Computed values

Formula	Space group	System	Functional	Remark	Result
reaction ZnClBr⁺(g) → ZnCl(g) + Br⁺(g)	-	-	ωB97M-V//ωB97X-D3(BJ)	not checked against measurements	fragmentation energy at 0 K 4.62 eV
unpassivated AlN(10-10) surface	-	etch step PF3(g) → F (on 1 Al) + PF2 (on 1 Al and 1 N) (PF3 breaking its P-F bond), A_cell = 0.93 nm²	r²SCAN+rVV10	not checked against measurements	adsorption energy E_ads before reaction (negative = exothermic) -1.01 eV; ΔE (separated reactants → product) -3.60 eV
amorphous SiO2 with 4.1 OH per nm²	-	tris(acetylacetonato)ruthenium adsorbed on a full inhibitor layer of (dimethylamino)trimethylsilane (bound by SiMe3(NMe2) + H* → SiC3H9* + C2H7N; 2.8 per nm²), less one molecule per cell,, 1.45 nm² cell	r²SCAN+rVV10	crowded by its periodic images; one patch of a glass that a learned potential made; the slab has a lower form	d_min(O_molecule–H_inhibitor) 2.39 angstrom; vertical position of the precursor's Ru atom relative to the topmost non-hydrogen atom of the unperturbed layer, positive above 2.7 angstrom; total Bader charge of the adsorbed molecule 0.00 e
amorphous In-Ga oxide (In:Ga = 1:1)	-	O atom (bonded to 1 In and 2 Ga; 2.35 Å from the defect) at an O vacancy holding two H (charge 0; as two H on metals; the missing O was bonded to 1 In and 2 Ga; nearest metals Ga at 1.9 Å, Ga at 2.0 Å, In at 2.2 Å, In at 3.5 Å and Ga at 3.7 Å)	r²SCAN	such values missed their lab check; a learned potential made the glass	¹⁷O QCC (C_Q) 6.15 MHz; asymmetry parameter η of the electric field gradient tensor 0.26
*CO2 → *CO + *O over Ir(211)	-	-	r²SCAN+rVV10//rev-vdW-DF2	the same calculation in rev-vdW-DF2 missed its lab check	activation energy (Ea) relative to the adsorbed reactant state 0.41 eV; transition-state energy relative to the gas-phase reactant -0.38 eV
amorphous Al2O3 with 7.2 F per nm²	-	surface F atom (bonded to 2 Al; 1.5 Å below the adsorbate-free surface's top heavy atom) beside reacted NF3 (split into NO (with O from the slab, with no bond to the surface) and 3 × F (on Al)), coverage 0.90 per nm²	PBEsol ΔSCF on r²SCAN+rVV10 geometries	its lab check passed, but had no case like this; one small patch, and a learned potential made the glass; the surface is metastable, as it has a lower form; other products may be lower	binding energy Eb of the fluorine 1s level with respect to the vacuum level of the surface without adsorbates (calibrated to one measured line) 692.13 eV
gas-phase ion-pair formation e⁻ + Si(O)MeF → SiMeF⁺ + O⁻ + e⁻	-	-	ωB97M-V//ωB97X-D3(BJ)	not checked against measurements	thermochemical threshold at 0 K 13.45 eV
the reaction Mo((CH3)3CN)2(N(CH3)2)2* → Mo((CH3)3CN)2(CH3NCH2)(N(CH3)2)* + H* on Mo(321)	-	-	RPBE//rev-vdW-DF2	this method puts whole depositions too far uphill	reaction energy at infinite separation of the adsorbed species -1.05 eV
amorphous HfO2 with 6.7 OH per nm²	-	reaction O-[C4H12NSi]* + Hf(NEtMe)4 → O-Hf(NEtMe)3* + [C4H12NSi]NEtMe (Hf(NEtMe)4 = tetrakis(ethylmethylamido)hafnium) at a full inhibitor layer of bis(dimethylamino)dimethylsilane (bound by SiMe2(NMe2)2 + H* → SiC4H12N* + C2H7N; 1.7 per nm²), less one molecule per cell,, 1.19 nm² cell, gas at 10 Pa	transition-state theory on optB88-vdW//r²SCAN+rVV10	not checked against measurements; crowded by its periodic images; from a constrained structure, not a true saddle; one patch of a glass that a learned potential made; with estimated vibrations	lg(k/s⁻¹) for the reaction starting from the adsorbed state, 250 °C -4.6
unsaturated bond on a Si atom bonded to three O atoms, close to the interface of SiO2 on Si0.75Ge0.25(110) strained to match Si	-	4.3 Å into the amorphous SiO2 from interface 2, total charge 0, reaction: Si• + H2 → Si-H + H	HISS	one path at one site in one model; the reactants have a lower arrangement; the same calculation in HSE06 missed its lab check	forward activation energy 0.24 eV
reaction Ti(N(CH3)2)2N* → Ti(N(CH3)2)2* + N* on N/Ti-terminated TiN(100)	-	-	r²SCAN+rVV10//rev-vdW-DF2	this method puts whole depositions too far uphill	reaction energy at infinite separation of the adsorbed species 3.07 eV
Pd2Mg	#62	r²SCAN geometry, b < a < c setting	HSE	-	areal ballistic conductance for transport normal to the (001) plane 0.464 ×10¹⁵ S/m²; areal ballistic conductance for transport normal to the (100) plane 0.468 ×10¹⁵ S/m²; areal ballistic conductance for transport normal to the (010) plane 0.284 ×10¹⁵ S/m²; areal ballistic conductance for transport normal to the (110) plane 0.383 ×10¹⁵ S/m²; areal ballistic conductance for transport normal to the (101) plane 0.473 ×10¹⁵ S/m²; areal ballistic conductance for transport normal to the (011) plane 0.336 ×10¹⁵ S/m²
gaseous tris(acetylacetonato)rhodium (Rh(acac)3)	-	Rh atom (bonded to 6 O), molecule in vacuo	r²SCAN on r²SCAN+rVV10 geometries	-	Bader atomic charge q(Rh) in the electronic ground state 1.43 e; QTAIM charge of Rh in the presence of the core hole, including the hole's charge 1.26 e
gaseous TaF5(PMe3)⁺	-	doublet, in loosely held pieces, cation of: pentafluoro(trimethylphosphine)tantalum	ωB97X-D3(BJ)	-	zero-point vibrational energy 3.410 eV
beta-Ga2O3	C2/m	interstitial Ta	r²SCAN with HSE06 band edges	a lower state may be missing; a further charge may be stable	upper limit of the stable charge-state range 5 e; lowest stable defect charge state 2 e
cleavage of the N,N'-dimethylacetamidinate ligand from AlH2(Me-amd) adsorbed on Rh(111) (both fragments remaining adsorbed)	-	Me-amd: N,N'-dimethylacetamidinate	harmonic transition-state theory on RPBE//rev-vdW-DF2	-	common logarithm of the reaction probability per molecule striking the surface from the gas at 300 °C 0.0
gas-phase reaction Ni(CH2CHCH2)2 → Ni(CH2CHCH2) + CH2CHCH2	-	-	PBE0-D3(BJ)	not checked against measurements	reaction enthalpy at 298 K 320.0 kJ mol⁻¹; ΔS at 298 K and 1 bar 202 J/(mol K)
SiFI3 adsorbed on the Co/Si-terminated CoSi(100) surface	-	-	optB88-vdW//rev-vdW-DF2	the same calculation in rev-vdW-DF2 missed its lab check on binding energies	Gibbs adsorption energy within the harmonic approximation at 200 °C and 10 Pa -1.50 eV; Gibbs adsorption energy within the harmonic approximation at 300 °C and 10 Pa -1.23 eV; Gibbs adsorption energy within the harmonic approximation at 400 °C and 10 Pa -0.97 eV
MgSiO3 (amorphous)	-	one H2 molecule, at rest in the lowest-energy site of one cell, centered 2.45 Å from the nearest atom of the pristine glass, shortest contact H–Mg 2.43 Å	r²SCAN+rVV10	a learned potential made the glass	overall charge on the molecule by Bader partitioning -0.01 e; separation of the bonded atoms in the molecule 0.751 angstrom; maximum displacement magnitude among the glass matrix atoms 0.07 angstrom; glass deformation energy E_def 0.02 eV
Ru2Si	Pnma	free-standing 0.62 nm thick (001) film, 10 atomic layers, both faces Si-terminated and cut 0.24 Å above the next Ru layer, 300 K, current along [100]	PBEsol on rescaled r²SCAN geometries	not checked against measurements	width-normalized ballistic conductance at ΔEF = -0.2 eV 5.37 G₀/nm; width-normalized ballistic conductance at ΔEF = -0.1 eV 4.49 G₀/nm; width-normalized ballistic conductance at ΔEF = +0.1 eV 6.17 G₀/nm; width-normalized ballistic conductance at ΔEF = +0.2 eV 6.09 G₀/nm
gas-phase ion-pair formation e⁻ + HNEt2 → NEt2⁺ (rearranged) + H⁻ + e⁻	-	parent molecule: diethylamine	PBE0-D3(BJ)//ωB97X-D3(BJ)	not checked against measurements	thermochemical threshold at 0 K 8.37 eV
F_O defect in a-In-Ga-Zn-O with a cation ratio of In:Ga:Zn = 5:1:3	-	O site originally coordinated by Zn (2.06 Å) and three In (2.09, 2.12, 2.46 Å), EF at the CBM, referenced to ½F2 and ½O2	DD-PBE0	a learned potential made the glass; not checked against measurements; one site in one model	energy of formation for charge state +1 -1.13 eV; energy of formation for charge state -1 0.09 eV
Ir self-diffusion along the coincidence interface of Ir(111) with N-terminated WC-type TaN(0001)	-	16:13 supercell match, relative rotation 13.9°, with the strain (2.7% and 2.7%) applied to TaN	GGA-PBEsol	the same calculation in r2SCAN missed its lab check; an idealized interface	vacancy migration barrier along [-101] (Ir vacancy) 1.95 eV; vacancy migration barrier along [1-21] (Ir vacancy) 1.95 eV; Em of the Ir self-interstitial along [-101] 2.38 eV; Em of the Ir self-interstitial along [1-21] 2.38 eV
amorphous InGaZnO4 of low density (4.75 g/cm³)	-	O atom (bonded to 2 Ga and 1 Zn; 3.04 Å from the defect) at an O vacancy (charge 0; the missing O was bonded to 1 In, 1 Ga and 1 Zn; nearest metals Ga at 1.5 Å, In at 1.9 Å, Zn at 2.2 Å, Ga at 3.3 Å and Ga at 3.4 Å)	LAK on r²SCAN geometries	such values missed their lab check; a learned potential made the glass	¹⁷O QCC (C_Q) 5.02 MHz
XeF2 on an unsupported h-BN monolayer	-	molecularly adsorbed at 0.74 per nm²	HSE06-D3//r²SCAN+rVV10	not checked against measurements; at best metastable, as a reacted form is lower in r2SCAN+rVV10	adsorption energy, negative when adsorption is favourable -0.27 eV
solution-phase reaction CH3C(O)OOH + SiH2(OH)(SiH2SiH3) → CH3COOH + SiH2(OH)(OSiH2SiH3) (solvent: water)	-	undissociated species, c = 1 mol/L, pure H2O as implicit solvent only	ωB97M-V/C-PCM//B3LYP-D4	checked against only a few measurements	change in Gibbs energy on reaction at 25 °C -527.2 kJ mol⁻¹
CoSi2 deposition by thermal ALD with successive exposures of silicon-terminated CoSi2(111) to Co(C5H7O2)3, Si2Cl6 and H2	-	doses: 10 Pa for 2 s then 100 Pa for 10 s then 100 Pa for 10 s, with 5 s purges, acac: acetylacetonate	a mean-field microkinetic model on r²SCAN+rVV10//rev-vdW-DF2 (worse than guessing on published processes)	this model missed its lab check; growth from the precursor alone may be false; the model has no sink for the precursor's carbon, so any that stays limits growth; no growth of CoSi2, with solid SiO2 favoured; that may be false, as this functional puts deposition too far uphill; not yet steady	net Co gain per ALD cycle at a substrate temperature of 200 °C 0.017 atoms/nm²; net Si gain per ALD cycle at a substrate temperature of 200 °C 0.015 atoms/nm²; net Co gain per ALD cycle at a substrate temperature of 300 °C 0.094 atoms/nm²; net Si gain per ALD cycle at a substrate temperature of 300 °C 0.094 atoms/nm²
bare Ru(0001)	-	surface Ru atom (bonded to H and 9 Ru; level with the adsorbate-free surface's top heavy atom; one of 3 alike) beside reacted W(NtBu)2(NMe2)2 (split into C10H24N3W (on Ru) and C2H6N (on Ru)), coverage 0.63 per nm²	RPBE ΔSCF on r²SCAN+rVV10 geometries	its lab check passed, but had no case like this; other products may be lower	Ru 3d5/2 core-level binding energy relative to EF (calibrated against one experimental peak) 279.65 eV; Ru 3d5/2 binding energy shift relative to the substrate peak -0.34 eV
pseudomorphic Zn on V(110)	-	-	r²SCAN+rVV10	this method missed its lab check on wetting; the program warned about an electronic state; the slab's magnetism may be an artefact	incremental formation energy per atom of layer 1 vs. unstrained bulk metal (negative values indicate wetting) -0.67 eV; formation energy of the first monolayer per unit area, from the bulk metal and the bare substrate -1.72 J m⁻²; first-layer binding energy per atom with respect to isolated gas-phase atoms (positive if bound) 2.36 eV
amorphous In-Ga-Zn-O (In:Ga:Zn = 2:1:2)	-	O atom (bonded to 1 In, 1 Ga and 2 Zn; 3.11 Å from the defect) at an O vacancy holding one H (charge -1; as H on metal; the missing O was bonded to 2 In and 2 Zn; nearest metals Zn at 2.0 Å, In at 2.1 Å, In at 2.3 Å, Zn at 2.4 Å and Ga at 2.7 Å)	r²SCAN	not checked against measurements; a learned potential made the glass; it may ionize in a larger cell; metals trap two of the electrons, and in HSE06 such forms are almost never as stable as charge +1; without the cell's charged background, about 0.2 eV higher per unit of positive charge; with the core hole its sign may differ	initial-state chemical shift of the O 1s binding energy from its mean in the defect-free film 0.49 eV; initial-state O 1s core-level binding energy shift relative to the same atom in the defect-free structure 0.35 eV
gas-phase dissociative electron attachment e⁻ + HMe-amd → CH3NHC(CH3)NCH2 + H⁻	-	parent molecule: N,N'-dimethylacetamidine	B2GP-PLYP-D3(BJ)//ωB97X-D3(BJ)	not checked against measurements	thermochemical threshold at 0 K 3.12 eV
AlBr2Cl* → AlBr2* + Cl* on the Al-terminated Al3Ta(110) surface	-	-	optB88-vdW//rev-vdW-DF2	the same calculation in rev-vdW-DF2 missed its lab check; no saddle was found on the path; the top lies below the separated reactants or products	top of the proposed energy profile, referenced to the adsorbed reactant 0.34 eV; highest energy on the proposed pathway, relative to the vapour-phase reactant -2.04 eV